DFT results

MS0 predicts that orthorhombic CsKNb2O6 in Amm2, orthorhombic (keeping the RbKNb2O6 lattice) has a calculated bandgap energy of 2.91 eV. HSE predicts that orthorhombic MgCdZnHgTe4 in Pmm2, orthorhombic has a calculated bandgap energy of 1.55 eV. HSE predicts that MgHg2Be2Te5 in R3m (at 1 GPa) has a calculated bandgap energy of 1.42 eV. When AgInTe2 (chalcopyrite, I-42d) at ambient pressure is measured, the band gap is 0.96 eV. GGA-PBEsol predicts that tetragonal AgInTe2 in I-42d, tetragonal (at p = 4 GPa) has a calculated bandgap energy of 0.26 eV. HSE predicts that monoclinic Al2Ti2O7 in C2/c, monoclinic ([001] axis strained by +2.25%, remaining dimensions unchanged) has a calculated bandgap energy of 5.20 eV. HSE06+D3 predicts that HfCl2 in Fmm2 (on the lattice of TiCl2) has a calculated bandgap energy of 1.21 eV. GW (G0W0@PBE) gives tetragonal CsRbH2 in P4/mmm, tetragonal ((110)-plane biaxial strain: +2.4%, cell clamped out of plane) a calculated bandgap energy of 4.35 eV. HSE predicts that orthorhombic Fe5SbAs3 in Imm2, orthorhombic (sheared by +4.5% between the [001] and [100] axes) has a calculated bandgap energy of 0.00 eV. r²SCAN gives orthorhombic Mn3Co3Ni2 in Immm, orthorhombic ((100)-plane biaxial strain: +3%, cell clamped out of plane) a calculated bandgap energy of 0.00 eV. r²SCAN+D3(BJ) gives monoclinic BiAs7S12 in Pm, monoclinic a calculated bandgap energy of 1.11 eV. DFT-LDA gives monoclinic AgGa2S3Cl in Cm, monoclinic a calculated bandgap energy of 1.22 eV. r²SCAN+rVV10 predicts that tetragonal SnGeSi2N4 in I-4, tetragonal has a calculated bandgap energy of 0.00 eV. HSE06+D3(BJ) predicts that monoclinic C4Br2F6Te in C2/c, monoclinic has a calculated bandgap energy of 3.65 eV. HSE predicts that rhombohedral Mg4Pt2PdZn in R-3m, rhombohedral has a calculated bandgap energy of 0.00 eV. HSE06+D3 predicts that trigonal InGaS2 in P3m1, trigonal (keeping the InGaSe2 lattice) has a calculated bandgap energy of 1.47 eV. HSE gives rhombohedral NiGaSi2O6 in R3, rhombohedral (R3 ordering, 46% unlike pairs) a calculated bandgap energy of 0.00 eV. HSE12 predicts that Re2GaC in P63/mmc has a calculated bandgap energy of 0.00 eV. DSH predicts that trigonal PtTl2F6 in P-3m1, trigonal has a calculated bandgap energy of 5.20 eV. DD-RSH-CAM predicts that triclinic C20H16Cl4Cu4P4 in P-1, triclinic has a calculated bandgap energy of 3.48 eV. GW (G0W0@r²SCAN) gives monoclinic Ge5Se3Te2 in C2/m, monoclinic (at p = 1.5 GPa) (remark: doubtful: the gap is so narrow that the bands may be crossed or inverted) a calculated bandgap energy of 0.13 eV. HSE gives tetragonal Pt2Pd3Cu in P4/mmm, tetragonal (+0.8% strain applied along the [100] axis) a calculated bandgap energy of 0.00 eV. DFT-LDA gives trigonal HfMo2Si3C6 in P3m1, trigonal a calculated bandgap energy of 0.00 eV. HSE gives hexagonal Mg3RuPd2Ge3 in P-62m, hexagonal a calculated bandgap energy of 0.00 eV. HSE gives monoclinic Ge3Se2Te in P2/m, monoclinic a calculated bandgap energy of 0.00 eV. DD-RSH-CAM gives KAgC2N2 in R-3m a calculated bandgap energy of 7.15 eV. GGA-PBEsol gives tetragonal Cs2MoBr5I in I4mm, tetragonal (keeping the Rb2MoBr5I lattice) a calculated bandgap energy of 0.00 eV. GGA-PBEsol predicts that tetragonal Ti2Rh4Ni2B in I4/mmm, tetragonal (+1% strain applied along the [110] axis) has a calculated bandgap energy of 0.00 eV. HISS gives tetragonal CrPt4Ni3 in I4/mmm, tetragonal a calculated bandgap energy of 0.00 eV. LAK gives bixbyite Ni2O3 a calculated bandgap energy of 0.00 eV. HSE gives rhombohedral Ga3AlN3P in R3m, rhombohedral a calculated bandgap energy of 0.94 eV. HSE gives double perovskite NaLa2TaO6 a calculated bandgap energy of 5.72 eV. GGA-PBEsol predicts that monoclinic Rh3PtCu4 in P2/m, monoclinic (keeping the Co3PtCu4 lattice) has a calculated bandgap energy of 0.00 eV.